Computed values

rhombohedral Ba2 Cl1 P1(11-20) surface (R-3m), t_film = 9.2 Å / MACE-MPA-0 (machine-learned potential) / surface formation energy: 0.57 J/m^2
CsCl-type LaHg(110) surface, t_film = 8.3 Å / MACE-MPA-0 (machine-learned potential) / surface formation energy: 0.64 J/m^2
monoclinic Ti1 W6(110) surface (C2/m), t_film = 13.0 Å / DFT-r2SCAN / WF: 4.54 eV
orthorhombic Nb1 Si2 Ta1(010) surface (Amm2), t_film = 9.8 Å / DFT-PBE / WF: 4.01 eV
trigonal C2 Ge1 Si2 Sn1 (P3m1), neutral point defect Va_{Ge}, supercell size: 24 atoms, reference: pure elements / DFT-PBEsol (remark: doubtful) / formation energy E_f: 0.76 eV
orthorhombic Al1 Ga1 In2 Se1 Te3 (Immm) / WC / electronic density of states near the Fermi level (within about 0.4 eV): 0.380 states/eV per atom
orthorhombic Ni1 Pt1 Si2 (Pmc2_1) / DFT (LDA) / electronic density of states near the Fermi level (within about 0.2 eV): 0.231 states/eV per atom
Mo2CoS4 (C2/m), (110) surface, 9.2 Å film / DFT-PBE / WF: 4.87 eV
rhombohedral Mg1 N2 Sn1 (R3m), point defect C_{N} (next to 3 Mg and 1 Sn), 1/14 substitution / DFT-PBE / total spin moment per cell: 1.074 Bohr magnetons / maximum spin magnetic moment on a single atom: 0.471 Bohr magnetons
tetragonal Ge1 Sb1 Ti1 (P4/nmm) / DFT-PBEsol / electronic density of states near the Fermi level (within about 0.2 eV): 0.441 states/eV per atom
hexagonal Te1 Zn1(10-10) surface (P6_422), t_film = 6.2 Å / DFT-PBE / ionization energy: 4.70 eV; vs measured: Te1 Zn1 (F-43m): ionisation energy = 5.79 eV
MgBi2TiO6 (R3) / DFT (LDA) / a-axis length: 5.523 Å / lattice parameter c: 13.64 Å
MoAs2 (C2/m), (100) surface, 7.9 Å film / DFT-PBEsol / surface formation energy: 1.38 J/m^2
tetragonal Al1 Ga1 Ni1 Pd1(110) surface (P4mm), t_film = 6.2 Å / PET-OMat-S (machine-learned potential) / surface formation energy: 1.10 J/m^2
LuGa3 (Pm-3m), (111) surface, 7.2 Å film / WC (remark: doubtful: it includes the strain energy of another functional's geometry) / surface formation energy: 1.14 J/m^2
rhombohedral Ga1 P1(0001) surface (R-3m), t_film = 6.3 Å / HSE06@PBE / theoretical band gap: 2.21 eV; vs measured: bulk Ga1 P1 (cubic (Td)): band gap = 2.35 eV (single crystal, indirect)